Calculated properties

Calculations on an O vacancy defect (VO) in ScInO$_3$ (R$\bar{3}$) with r2SCAN with HSE06 band edges (remark: further charges may be stable) yield a N$_{unpaired}$ (q = +2) of 0.00, a N$_{unpaired}$ (q = +1) of 1 and a N$_{unpaired}$ (q = 0) of 0.00. Calculations on the LiRuF$_6$(10$\bar{1}$4) surface (R$\bar{3}$) (outermost layer F, subsurface F, from the bulk band edges) with HSE06 hybrid DFT yield an electron affinity χ of 6.96 eV. Calculations on the ScCo$_6$Ge$_4$(10$\bar{1}$0) surface (P$\bar{6}$m2) (outermost layer Sc, subsurface Co) with r2SCAN meta-GGA yield an electron work function of 3.48 eV. Calculations on Y migration by the vacancy mechanism in YScO3 (Pnma) (charge: 3, path: the easiest) with HSE06 on a learned potential's paths yield a diffusion barrier of 3.21 eV.